{"formula": "precursor complex in the gas-phase ligand metathesis of RhCl3 with SiH(CH3)3 giving RhHCl2 and SiCl(CH3)3", "case": "spin multiplicity 1", "xc": "ωB97M-V//ωB97X-D3(BJ)", "remark": "not checked against measurements; a ground state's spin is unsure", "H_rel (298 K, separated reactants as zero) [kJ mol⁻¹]": -135.3}
{"formula": "TiF4···CH3SH precursor complex on the gas-phase protolysis pathway to Ti(CH3S)F3 + HF", "case": "spin multiplicity 1", "xc": "PW6B95-D3(BJ)//ωB97X-D3(BJ)", "remark": "not checked against measurements", "H_rel (298 K, separated reactants as zero) [kJ mol⁻¹]": -36.5}
{"formula": "precursor complex for the gas-phase MoOCl3 + SiF2 → MoO(SiClF2)Cl2 insertion", "case": "calculated as a doublet", "xc": "PW6B95-D3(BJ)//ωB97X-D3(BJ)", "remark": "not checked against measurements", "H_rel (298 K, separated reactants as zero) [kJ mol⁻¹]": -48.7}
{"formula": "Ta(OH)Cl4···H2O precursor complex on the gas-phase protolysis pathway to Ta(OH)2Cl3 + HCl", "case": "spin multiplicity 1", "xc": "PW6B95-D3(BJ)//ωB97X-D3(BJ)", "remark": "not checked against measurements", "H_rel (298 K, separated reactants as zero) [kJ mol⁻¹]": -72.3}